DFT results

With r²SCAN molecular dynamics, we obtain for the recoil ejection of C from the surface of diamond(111), with one H on each top C atom (kick along the outward normal to the C atom, which has 4 C-C bonds to the surface and lies 1.59 Å below the highest atom, 0.88 nm² cell at 0 K, one trajectory after a recoil of 25.55 eV) a sphere-integrated magnetic moment on the C after 2.73 fs of 0.00 Bohr magnetons, a sphere-integrated magnetic moment on the C after 5.81 fs of 0.42 Bohr magnetons, a sphere-integrated magnetic moment on the C after 8.79 fs of 0.41 Bohr magnetons, a sphere-integrated magnetic moment on the C after 13.24 fs of 0.03 Bohr magnetons, a sphere-integrated magnetic moment on the C after 18.89 fs of 0.17 Bohr magnetons and a sphere-integrated magnetic moment on the C after 27.67 fs of 0.96 Bohr magnetons.